1. a free-standing (001) film of 6 cation layers cut from monoclinic (P21/c) Hf0.5Zr0.5O2, Hf and Zr in alternate planes, 2×1 cell, bare, doped with 1 Ca for Hf and 1 O vacancy per 53 Å² cell, dopants in the middle layers: r2SCAN+rVV10 (remark: not checked against measurements) solution energy per calcium atom from rock-salt CaO, releasing monoclinic HfO2 1.100 eV per Ca